Simulation summary

Hf1 O4 Zr1 in Pc, lanthanum atom occupying a zirconium lattice site complexed with a nitrogen atom occupying an oxygen lattice site (LaZr–NO), polar orthorhombic phase, Hf and Zr in alternate (001) planes, charge +2, at a 3-fold site of O, C1 symmetry, atom: the defect's N, with 2 O, 2 Hf and 1 La as neighbours; DFT-r2SCAN; ωE (stiffest axis, all other atoms clamped) 806 1/cm; Einstein wavenumber along the intermediate principal axis (all other atoms fixed) 569 1/cm; lowest vibrational wavenumber from the single-atom partial Hessian (all other atoms frozen) 546 1/cm
P1 Ta1 in I4_1md, freestanding 1.14 nm thick membrane with (001) surface orientation, made, asymmetric slab of 8 atomic layers, ordered N adlayer (9 atoms/nm²) on the Ta-terminated top surface, 300 K, transport along the higher-conductivity in-plane <100> direction; PBEsol + non-self-consistent spin-orbit coupling on rescaled r2SCAN geometries (remark: not checked against measurements); ballistic conductance per unit width at E − EF = -0.2 eV 8.34 G₀/nm; ballistic conductance per unit width at E − EF = -0.1 eV 7.82 G₀/nm; ballistic conductance per unit width at E − EF = +0.1 eV 4.51 G₀/nm; ballistic conductance per unit width at E − EF = +0.2 eV 4.18 G₀/nm
calcium and molybdenum co-doped ZrO2, monoclinic P21/c polymorph, 6.25% and 6.25% of cation sites respectively, 0 GPa, Zr28Ca2Mo2O64 quasirandom supercell, single configuration; DFT-r2SCAN (remark: not checked against measurements); one third of the trace of the optical dielectric tensor 5.01
Mo vacancy near the interface of amorphous HfO2 on monolayer MoS2, depth 3.1 Å in the MoS2 monolayer from interface 2, 6 S neighbours; HSE06+D3(BJ) (remark: one site in one model; the carrier is trapped on other atoms nearby; not converged with the cell's size; this method missed its lab check); vertical level for charge -1 → -2 above the VBM of monolayer MoS2 1.68 eV; Franck-Condon relaxation energy in charge state -2 after the vertical transition from -1 0.23 eV; vertical level for charge -2 → -1 above the VBM of monolayer MoS2 1.24 eV; Franck-Condon relaxation energy in charge state -1 after the vertical transition from -2 0.22 eV; mass-weighted atomic displacement on charge capture or emission, ΔQ (-1/-2) 1.9 amu^½ Å
amorphous In-Zn oxide (In:Zn = 1:2), In atom (bonded to 6 O; 3.96 Å from the defect) at an O vacancy (charge +2; the missing O was bonded to 2 In and 2 Zn; nearest metals Zn at 2.2 Å, Zn at 2.7 Å, In at 2.8 Å, In at 3.0 Å and Zn at 3.1 Å); DFT-r2SCAN (remark: not checked against measurements; a learned potential made the glass; without the cell's charged background, about 0.2 eV higher per unit of positive charge; with the core hole its sign may differ); initial-state In 1s core-level binding energy shift relative to the In average in the defect-free film 0.25 eV; initial-state ΔBE(In 1s) vs. the same atom without the defect 0.27 eV
amorphous Ga-Zn oxide (Ga:Zn = 5:1), O atom (of a hydroxyl; neighbours Ga at 1.87 Å (which has 4 O), Ga at 2.19 Å (5 O); H at 0.972 Å; 0.97 Å from the defect) at interstitial H (charge +1; as a hydroxyl; nearest metals Ga at 2.3 Å, Ga at 2.8 Å, Ga at 2.9 Å, Zn at 2.9 Å and Ga at 3.1 Å), 1 eV broadening, energy scale calibrated to ZnO's measured peak; r2SCAN with a full core hole (remark: not checked against measurements; a learned potential made the glass); X-ray absorption cross-section σ at O K-edge peak 1 of 2 1.50 Mb; cross section at the 2nd of 2 maxima in the O K-edge NEXAFS 0.95 Mb
gaseous GeMe3Cl, name: chlorotrimethylgermane; binary-encounter-Bethe (BEB) theory on G0W0 levels//ωB97X-D3(BJ) (remark: not checked against measurements); ⟨σ_ion v⟩ for Maxwellian electrons at kT_e = 2 eV 3.3e-16 m³/s; ⟨σ_ion v⟩ for Maxwellian electrons at kT_e = 3 eV 3.1e-15 m³/s; ⟨σ_ion v⟩ for Maxwellian electrons at kT_e = 5 eV 2.2e-14 m³/s; ⟨σ_ion v⟩ for Maxwellian electrons at kT_e = 10 eV 1.2e-13 m³/s
Ga1 In1 O4 Zn1, O PKA, layered Ga/Zn-ordered phase, axes b < a < c, first shell 1 Ga and 3 In, N = 182, 0 K, initial velocity along [-0.93 1 -0.13], 51° from the nearest neighbour bond, O atom 3.3 Å along the track at 0.7 Å impact parameter, one trajectory, recoil energy 20.6 eV; r2SCAN molecular dynamics (remark: may be off, as a trajectory didn't conserve energy well); distance between the recoiling atom and its original site 2.85 fs into the recoil 0.45 Å; distance between the recoiling atom and its original site 4.28 fs into the recoil 0.67 Å; distance between the recoiling atom and its original site 5.73 fs into the recoil 0.88 Å; distance between the recoiling atom and its original site 8.73 fs into the recoil 1.31 Å; distance between the recoiling atom and its original site 12.78 fs into the recoil 1.83 Å; distance between the recoiling atom and its original site 19.1 fs into the recoil 2.54 Å
α-cristobalite SiO2(101) with a single-silanol density of 4.9 nm⁻², reaction O-H* + B(NMe2)3 → O-B(NMe2)2* + HNMe2 (first ligand exchange), simulation box cross-sectional area: 1.63 nm2; r2SCAN+rVV10 (remark: this method missed its lab check on barriers; a lower path may exist); Ea (from the adsorbed state) 0.50 eV; energy of the activated complex with the isolated reactants taken as zero -0.33 eV; transition-state energy relative to the adsorbed products 0.40 eV; overall activation energy (maximum energy increase from any state to any later state, including desorption) 0.50 eV
Ge in Fd-3m, palladium impurity on a germanium site at a pure-edge Lomer dislocation, Burgers vector 1/2⟨110⟩, line along ⟨110⟩, glide plane (001), core structure: 5/7 ring, one defect per 16.1 Å of line; DFT-r2SCAN (remark: the crystal between the cell's cores is strongly sheared); nearest-neighbor distance of Pd at the dislocation core, charge state 0 2.37 Å; Loewdin partial charge of the palladium atom at the dislocation core, for overall defect charge 0 0.40 e; lowest-energy site to core center distance (q = 0) 8.9 Å; excess Voronoi volume of its most stable site in the clean dislocation core, for charge state 0 2.0 %
Si out-diffusion at the Nb(110) surface, 1.6 Si atoms/nm², from the most stable site 2.15–4.3 Å below the surface to the most stable surface site; rev-vdW-DF2 (remark: not checked against measurements; metastable, as a structure with a displaced host atom lies lower; a lower route may have been missed; the saddle leads to a state with a displaced host atom; not the effective barrier, as the route passes a lower minimum that would trap the atom); saddle-point energy relative to the initial site, ZPE not included 1.17 eV
Si–O scission by 2 HF(aq) in the Si(OH)F2-OSi(OH)3 cluster representing SiO2, 3 additional explicit water molecules, 1 M preassociated etchant, alternative associative pathway, not the lowest path found; ωB97M-V/SMD//B3LYP-D4 (remark: this method missed its lab check); Gibbs energy of activation at 25 °C taken as the largest increase from the reactants or any preceding minimum 34.7 kJ mol⁻¹
an adlayer of atomic O on Si/Ti-terminated Ti5Si3(0001), 1.44 nm² cell; rev-vdW-DF2; WF at 2.1 per nm² 4.42 eV; WF at 6.3 per nm² 4.77 eV; mean atoms-in-molecules (Bader) net charge per adsorbate at 6.3 per square nanometre -1.37 e
I-doped 2H-WS2 (P63/mmc, 6.25% of S sites substituted, 2.3×10²¹ cm⁻³), bulk van der Waals crystal, ordered neutral dopants, lattice fixed at undoped-host r2SCAN+rVV10 values, 3m site; r2SCAN+rVV10 (remark: not checked against measurements); average first-shell distance around iodine 2.788 Å; shift of I away from its nominal lattice site 0.40 Å; average nearest-neighbor distance of the replaced atom in the undoped crystal 2.409 Å
theta-Al2O3, oxygen divacancy (VO–VO), charge -1, spin 1/2, on the O site with 3 Al at a mean 1.83 Å and the O site with 3 Al at a mean 1.79 Å, about C1 symmetry, nucleus: O with 3 Al at 1.79 to 1.87 Å, 4.2 Å from the atom with the most spin; DFT-HSE06; p-orbital spin population in the atom's PAW sphere 0.012 electrons
adsorbed SiF3 on Rh(100); RPBE//rev-vdW-DF2 (remark: the same calculation in rev-vdW-DF2 missed its lab check); formation energy referenced to gas-phase HF, SiH4 and H2 -4.09 eV
Sb2 Te3, Te PKA, tetradymite structure, recoil atom with 3 Sb bonds, 140-atom supercell at 0 K, r2SCAN+rVV10 equilibrium lattice, kicked along [-1 0.34 0.66 -0.45], 100° off the nearest bond, line of flight 1.7 Å from the Te atom 3.5 Å ahead, one trajectory, recoil energy 17.2 eV; r2SCAN molecular dynamics; primary knock-on atom (PKA) kinetic energy Ek at a simulation time of 77.66 fs 3.55 eV; primary knock-on atom (PKA) kinetic energy Ek at a simulation time of 116.51 fs 0.02 eV; primary knock-on atom (PKA) kinetic energy Ek at a simulation time of 176.63 fs 0.02 eV; primary knock-on atom (PKA) kinetic energy Ek at a simulation time of 266.63 fs 0.28 eV; primary knock-on atom (PKA) kinetic energy Ek at a simulation time of 394.13 fs 0.75 eV; primary knock-on atom (PKA) kinetic energy Ek at a simulation time of 589.13 fs 0.20 eV
model 2 of the amorphous SiO2/amorphous InGaZnO4 heterostructure, Si atom (bonded to 4 O at 1.60 to 1.80 Å; 3.3 Å from the defect's centre; 1.6 Å into the amorphous SiO2 from the interface) at an O vacancy with added H (charge +3; 0.3 Å into the amorphous InGaZnO4 from the interface) in a stack; HSE06 ΔSCF (remark: atoms' shifts narrowly missed their lab check; one small model of the interface; includes a wider rearrangement of the stack; atoms move off their sites; the passivant doesn't stay bonded at the defect; the frozen core made Si's shifts 12% too large in test molecules); core-level shift (CLS) of Si 2p from its mean binding energy inside the pristine (defect-free) amorphous SiO2 1.10 eV
4H-SiC(000-1), with one H on each top C atom, etch step (*Si)3CH + HF(g) + H2O(g) → (*Si)3CF + H2(g) + H2O(g) (HF replacing H, with H2O as the proton's relay), 0.98 nm² cell; HSE06-D3(BJ)//r2SCAN+rVV10 (remark: on the hexagonally stacked one of this polytype's two terraces); calculated initial thin-slab band gap including surface states 3.52 eV; highest occupied level of the slab relative to the vacuum level before reaction -4.45 eV; energy of the lowest unoccupied state of the initial slab, referenced to vacuum -0.93 eV; calculated post-step slab gap (thin slab, incl. surface states, free of gaseous products) 3.46 eV; E_HOMO − E_vac of the slab (after the step, any gaseous product desorbed) -4.90 eV; vacuum-referenced energy of the slab's lowest unoccupied state after reaction and desorption of any volatile product -1.44 eV
Al1 Os1 in Pm-3m, vacancy-assisted zirconium migration, starting from Zr_Os + V_Os, lowest-energy pair with Zr moved to the Al site; DFT-r2SCAN (remark: this method missed its lab check; an upper bound); extrinsic diffusion activation energy (fixed vacancy concentration) 2.76 eV
gaseous SiMe2(OMe), name: methoxodimethylsilicon; binary-encounter-Bethe (BEB) theory on G0W0 levels//ωB97X-D3(BJ) (remark: not checked against measurements); energy of the electron-impact ionisation cross-section maximum 72 eV
clean platinum (111) surface, ordered monolayer of the carboxylic acid C12H24O3 (R-COOH → RCOO* + ½ H2, R = 11-hydroxyundecyl), 3.75 molecules/nm², 1 per cell; rev-vdW-DF2; n(gauche) for the tail bonds 0 per cell; average number of bonds formed with the substrate 2 per molecule; average O–Pt bond length (molecule–surface) 2.12 Å
aqueous oxidation of the Si-B bond of SiH2(OH)-BH3⁻ (a cluster model of boron-doped silicon) by H2O2 with HCl, one-step oxidation by 1 molar preassociated etchant with 3 added explicit waters; ωB97M-V/C-PCM//B3LYP-D4 (remark: this method missed its lab check); Gibbs free energy of the reactant complex relative to the separated reactants at 25 °C -3.2 kJ mol⁻¹; ΔG‡ relative to separated reactants for Si-O bond formation, B-O bond formation, Si-B bond breaking, O-O bond breaking and H transfer, 25 °C 98.4 kJ mol⁻¹; Gibbs free energy of the product complex relative to the separated reactants at 25 °C -513.8 kJ mol⁻¹
Ga-Zn-O in the amorphous phase (Ga:Zn at. ratio 1:5), O atom (bonded to 1 Ga and 3 Zn; 4.00 Å from the defect) at interstitial H (charge -1; as H on metal; nearest metals Zn at 1.7 Å, Zn at 1.7 Å, Zn at 2.2 Å, Zn at 2.8 Å and Zn at 3.4 Å); HSE06 on r2SCAN geometries (remark: such values missed their lab check; a learned potential made the glass; usually not the lowest form at this charge); ¹⁷O QCC (C_Q) 1.71 MHz
scandium and tungsten co-doped ZrO2, monoclinic P21/c polymorph, 6.25% and 3.12% of cation sites respectively, 0 GPa, Zr29Sc2WO64 quasirandom supercell, single configuration; r2SCAN+rVV10 (remark: not checked against measurements); calculated VBM–CBM gap (counting any defect levels) 2.89 eV
CsCl-type RuAl Σ3 (111)[1-10] symmetric tilt boundary with Ag replacing Al, solute concentration per unit boundary area: 6.49 nm⁻²; r2SCAN + Landauer transport (remark: this method missed its lab check on pure metals' clean boundaries; may not be converged); ΔγGB (specific resistance change from the clean GB) -0.67 fΩ m²; areal resistance 0.838 fΩ m²; mean electron reflectance 53.8 %; area-normalized Landauer conductance 0.6416 ×10¹⁵ S/m²
monoclinic (P21/c) HfO2 with La on 12.5% of the cation sites and F on 6.25% of the anion sites, stress-free, one quasi-random Hf28La4O60F4 cell; DFT-PBEsol; mean static k value at fixed strain 19.4; lowest principal clamped static permittivity ε^S 17.3; middle principal static relative permittivity at fixed strain 19.1; ε_max^S (static, largest principal value) 21.8
the gas-phase silylation Ti(CH3)2Cp2 + SiH4 → Ti(SiH3)(CH3)2Cp + CpH; transition-state theory with Eckart tunneling on ωB97M-V//ωB97X-D3(BJ) (remark: not checked against measurements; part of the path wasn't followed, so the barrier may be higher); decadic logarithm of the reaction rate constant in cm³ per molecule per second at 100 °C in the high-pressure limit -45.9; decadic logarithm of the reaction rate constant in cm³ per molecule per second at 200 °C in the high-pressure limit -39.4; decadic logarithm of the reaction rate constant in cm³ per molecule per second at 300 °C in the high-pressure limit -35.0; decadic logarithm of the reaction rate constant in cm³ per molecule per second at 400 °C in the high-pressure limit -32.0
the aqueous oxidation of the Si-Si bond of Si(SiH3)2F-SiH3 (a cluster model of silicon) by H2O2 with HCl, 3 further explicit waters, etchant at 1 mol/L, its parts already together, one-step oxidation; ωB97M-V/C-PCM//B3LYP-D4 (remark: this method missed its lab check); Gibbs energy of activation at 25 °C taken as the largest increase from the reactants or any preceding minimum 115.0 kJ mol⁻¹; log10 of the Eyring rate constant per bond (s⁻¹) at 25 °C and 1 M preassociated etchant -7.3
5-coordinated surface site of GaF3 (01-12), ligand transfer F* + SOCl2 → Cl* + SOFCl, which hands Cl to a top Ga atom (originally bonded to 5 F), periodic surface cell, 2.01 nm² in area; HSE06-D3(BJ)//r2SCAN+rVV10 (remark: not checked against measurements); lowest bound-state energy found, referenced to the separated reactants -1.52 eV
vapor-phase NbF5(PH3) splitting into neutral NbF5 and PH3 fragments; CCSD(T)//ωB97X-D3(BJ) (remark: not checked against measurements); bond cleavage energy at 0 K 0.52 eV
saddle-point configuration for an inward H hop at the Mo(100) surface, H overlayer of 10.1 nm⁻² (8/cell), least-bound adatom between its lowest-energy sites at depth ≤ 2.15 Å and at 2.15–4.3 Å, the rest remaining on the surface; rev-vdW-DF2; largest atomic displacement in the host lattice caused by all the cell's hydrogen atoms together 0.39 Å; energy cost of the host-lattice distortion caused by all H atoms in the cell together 0.75 eV